Simulation summary

alpha-IrSn4
functional: DFT-r2SCAN
ΔH_f: -0.17 eV atom⁻¹

Er2Ni2Si3 (Cmcm)
functional: DFT-r2SCAN
ΔH_f: -0.84 eV atom⁻¹

calcite-type aluminum orthoborate
functional: PBE0
ΔH_f: -2.84 eV atom⁻¹

KFePtO4 (Pnma)
functional: r²SCAN+U
ΔH_f: -1.32 eV atom⁻¹